DFT results

| formula | space group | system | method | work function Φ [eV] |
|---|---|---|---|---|
| AcSi | Cmcm | (043) surface | r²SCAN+rVV10 | 2.6 |
| tetragonal TaW₂B₂ (301) surface | P4/mbm | - | r²SCAN | 4.5 |
| HfNi4Si2 | P42/mnm | (201) surface, no spin | r²SCAN | 4.6 |
| orthorhombic Ta₂NiRhBe₂ (100) surface | Cmcm | treated as non-magnetic | r²SCAN | 4.7 |
| orthorhombic Sc₄GeS₂ (011) surface | Cmcm | - | r²SCAN | 2.8 |
| Ti3N | P63/mmc | (10-10) surface | r²SCAN | 3.9 |
| L10 MnGa | P4/mmm | (101) surface | r²SCAN | 4.5 |
| tetragonal TiFeSb (110) surface | P4₂/mmc | - | r²SCAN | 3.7 |
| monoclinic CsHf₂Te₃Se (122̄) surface | P2₁/m | - | LDA | 3.6 |
| Y2Sc3O7 | C2/m | (31-1) surface | r²SCAN | 2.2 |
| rhombohedral Ho₃Pt₂ (21̄1̄6) surface | R3̄ | - | r²SCAN | 3.3 |
| Ti4Mn2CoSn | R-3m | (01-15) surface | r²SCAN | 3.9 |